DFT results

GW (G₀W₀@r2SCAN) run on trigonal LaAgCdAs2 (P3m1), start: r²SCAN finished: theoretical bandgap energy = 0.82 eV
r2SCAN+rVV10 run on monoclinic Sn2SiF8 (C2) finished: magnetic moment = 0.00 μB per atom
r2SCAN, from the optical spectrum run on tetragonal Mg2HgIn (I4/mmm) finished: free-carrier plasma frequency ω_p = 9.63 eV
an optimally tuned hybrid (PBE-based, with a spin-orbit correction) run on chalcopyrite magnesium silicon arsenide finished: theoretical E_g,dir − E_g,fund (OT hybrid functional) = 0.00 eV
r2SCAN+D4 run on trigonal CdSb2Br2 (P-3m1) finished: m*_DOS,e = 0.19 m₀, closest approach in energy of the next band to the lowest conduction band in the vicinity of the CBM = 1.32 eV, electron effective mass in the lightest direction = 0.20 m₀, heaviest principal electron mass = 0.21 m₀, energy of the next band above the CBM at the same k-point, relative to the CBM = 1.44 eV, hole DOS mass = 1.50 m₀
DFT (r2SCAN) run on Ba3O2(O2) (Imm2) finished: V/N = 20.1 Å³ per atom
DFT (r2SCAN) run on MAX-phase niobium gallium carbide finished: magnetic moment = 0.00 μB per atom
DFT (r2SCAN) run on cubic MgNiAs (F-43m) finished: theoretical density = 5.57 g cm⁻³, formation energy ΔE_cp relative to the most competing phases = 73 meV atom⁻¹, energy of cohesion = 3.53 eV per atom, Fermi-level density of states = 0.53 per eV per atom